First-principles data

| compound | system | method | remark | energy of the N-enriched interface relative to the stoichiometric one (N$_{2}$ reservoir at 0 K, no corrections) [eV per N added] |
|---|---|---|---|---|
| wurtzite Al$_{0.67}$Sc$_{0.33}$N(0001) capacitor with short-circuited Pt(111) electrodes | 8 cation planes thick, ordered alloy with zigzag chains of the rarer cation, fcc Pt strained to fit the film, abrupt single-domain model, with 1/3 N added for each outermost cation at its top interface, polarized toward the top interface | RPBE on r2SCAN+rVV10 geometries | not checked against measurements; includes any change in the interface's reconstruction | 0.76 |